Computed values

compound, symmetry, functional, result
monoclinic Nb₄Cr₂Al₃C₃, C2/c, r2SCAN, calculated E_gap 0.00 eV
orthorhombic MnPaSe₃, Cmcm, r²SCAN shifted to the HSE06 gap, calculated absorption onset relative to the band gap 0.20 eV; direct optical absorption onset E_onset at 10 μm⁻¹ 1.27 eV; absorption coefficient at 589 nm from direct transitions 5.8 per μm; limiting efficiency of a 0.5-micrometre-thick solar cell based on the direct absorption spectrum 25.9 %